{"compound": "SrCa", "space_group": "Pm-3m", "method": "DFT (PBE)", "compression modulus [GPa]": 17}
{"compound": "MgAl2SiO6", "space_group": "P-3m1, no. 164", "method": "HSE06+D3(BJ)", "calculated largest energy gap near the Fermi level [eV]": 3.093, "calculated energy of the lowest unoccupied state relative to the highest occupied state [eV]": 3.093}
{"compound": "BeZnSe2", "space_group": "R3m", "system": "neutral Zn vacancy, 28-atom cell, from the pure elements", "method": "PET-OMat-S (machine-learned potential)", "E_form [eV]": 2.9}
{"compound": "ZrTiN2", "space_group": "R-3m, no. 166", "system": "(10-10) surface, 5.4 Å film", "method": "DFT (PBE)", "surface formation energy [J/m²]": 2.5}
{"compound": "V2Mo8Ge3Si3", "space_group": "C2, no. 5", "method": "r2SCAN meta-GGA", "density of states within about 0.4 eV of the Fermi energy [states/eV per atom]": 0.590}
{"compound": "Ga4AlP5", "space_group": "R3m, no. 160", "system": "Sn_Ga (site 4 of 4), 25% Sn", "method": "DFT (PBE)", "remark": "doubtful", "calculated largest energy gap near the Fermi level [eV]": 0.556}
{"compound": "Mo3S4Se2", "space_group": "Cm, no. 8", "method": "DFT-LDA", "mean atomic volume [Å3/atom]": 18}
{"compound": "InGa3As4", "space_group": "P-43m", "system": "Sn substituting for Ga, 1 in 12", "method": "r2SCAN+D3(BJ)", "remark": "doubtful: it includes the strain energy of another functional's geometry", "substitution energy E_sub [eV]": 1.5}
{"compound": "Co3NiSi4", "space_group": "R3", "system": "neutral Ni vacancy, 32-atom cell", "method": "DFT (PBE)", "density of states within about 0.4 eV of the Fermi energy [states/eV per atom]": 0.363}
{"compound": "InGa2P2As", "system": "(100) film, about 8 Å thick (on the ordered crystal's own axes), with Sb for the outermost As", "method": "HSE06@PBE", "electron affinity χ [eV]": 3.6}
{"compound": "In3AlAs4", "space_group": "R3m, no. 160", "system": "neutral As_i, 32-atom cell", "method": "DFT (PBE)", "remark": "doubtful", "total magnetization of the cell [μB]": 0.155, "maximum spin magnetic moment on a single atom [μB]": 0.015}
{"compound": "Ti5NiBSi2", "space_group": "Amm2", "method": "DFT (PBEsol)", "enthalpy of formation [eV per atom]": -0.7}
{"compound": "SrZn2Ag", "space_group": "P4/mmm", "system": "(110) surface, 12.1 Å film", "method": "r2SCAN meta-GGA", "calculated energy gap [eV]": 0.0}
{"compound": "In4GaAs5", "space_group": "Imm2, no. 44", "system": "(010) surface, 10.8 Å film", "method": "r2SCAN meta-GGA", "surface formation energy [J/m²]": 0.6}
{"compound": "SnSiO4", "space_group": "P-421m, no. 113", "system": "neutral V_Si, 24-atom cell", "method": "HSE06 hybrid DFT", "calculated largest energy gap near the Fermi level [eV]": 1.924, "calculated energy of the lowest unoccupied state relative to the highest occupied state [eV]": 0.370, "total magnetization of the cell [μB]": 4, "maximum spin magnetic moment on a single atom [μB]": 0.626}
{"compound": "InBNP", "space_group": "R3m, no. 160", "system": "(11-20) surface, 10.2 Å film", "method": "PET-OMat-S (machine-learned potential)", "surface formation energy [J/m²]": 0.9}
{"compound": "Mn2PAsS6", "space_group": "Cm, no. 8", "system": "two-dimensional (2D) nanosheet, 1 layer", "method": "PBE+D2", "remark": "doubtful", "E_vac − E_VBM [eV]": 4.8}
{"compound": "4H-Ag", "space_group": "P63/mmc, no. 194", "system": "(0001) surface, 16.9 Å film", "method": "SCC-DFTB (tight binding)", "surface formation energy [J/m²]": 1.1, "experiment": "Ag (Fm-3m): mean surface energy = 1.14 J/m² (crystal-vapor)"}
{"compound": "WTiSi2", "space_group": "P-6m2, no. 187", "system": "(010) surface, 5.9 Å film", "method": "DFT (PBE)", "surface formation energy [J/m²]": 2.1}
{"compound": "rock-salt CaSe", "space_group": "Fm-3m, no. 225", "system": "(001) surface, 8.9 Å film", "method": "BLYP", "calculated lowest direct bandgap [eV]": 2.350, "experiment": "bulk CaSe (NaCl structure, Fm-3m): smallest direct gap = 4.9 eV (2 K, at X)"}
{"compound": "Sr3ZrTiRuO9", "space_group": "P3m1, no. 156", "method": "r2SCAN meta-GGA", "magnetic moment [μB/atom]": 0.1}
{"compound": "W2B", "space_group": "I4/mcm", "system": "neutral H interstitial, 24-atom cell, W-rich", "method": "DFT (PBEsol)", "E_form [eV]": 0.6}
{"compound": "WMn2B4", "space_group": "Immm, no. 71", "system": "(010) surface, 6.2 Å film", "method": "DFT (PBE)", "surface formation energy [J/m²]": 3.2}
{"compound": "InScNP", "space_group": "R3m, no. 160", "system": "neutral V_N, 28-atom cell", "method": "DFT (PBE)", "calculated energy of the lowest unoccupied state relative to the highest occupied state [eV]": 0.000}
{"compound": "thenardite (Na2SO4)", "space_group": "Fddd, no. 70", "system": "N_O, 1 in 16", "method": "r2SCAN meta-GGA", "substitution energy E_sub [eV]": 5.0}
{"compound": "NiCu", "space_group": "C2/m, no. 12", "system": "(110) surface, 4.7 Å film", "method": "MEAM (force field)", "surface formation energy [J/m²]": 1.7}
{"compound": "HfZr2Ti3N6", "space_group": "P1", "system": "neutral Zr vacancy (site 2 of 2), 36-atom cell", "method": "DFT (PBEsol)", "density of states within about 0.4 eV of the Fermi energy [states/eV per atom]": 0.335}
{"compound": "Sn2S2SeTe", "space_group": "P3m1, no. 156", "system": "neutral V_Sn (next to 3 S and 3 Se), 24-atom cell, from the pure elements", "method": "MACE-MPA-0 (machine-learned potential)", "remark": "doubtful: it includes the strain energy of another functional's geometry", "E_form [eV]": 3.0}
{"compound": "ScInAl2O6", "space_group": "R3, no. 146", "method": "AM05", "calculated largest energy gap near the Fermi level [eV]": 3.285, "calculated energy of the lowest unoccupied state relative to the highest occupied state [eV]": 3.285}
{"compound": "WMoSe3Te", "space_group": "P3m1, no. 156", "method": "HSEsol", "calculated largest energy gap near the Fermi level [eV]": 1.235, "calculated energy of the lowest unoccupied state relative to the highest occupied state [eV]": 1.235}
{"compound": "CsCl-type MgRh", "space_group": "Pm-3m", "system": "(110) surface, 11.0 Å film", "method": "rVV10", "remark": "doubtful: it includes the strain energy of another functional's geometry", "surface formation energy [J/m²]": 1.7}
{"compound": "FeNiAl2", "space_group": "Fm-3m, no. 225", "method": "DFT (PBE)", "density of states within about 0.4 eV of the Fermi energy [states/eV per atom]": 0.542, "spin polarization P close to the Fermi level [%]": 11.95, "maximum spin magnetic moment on a single atom [μB]": 0.318}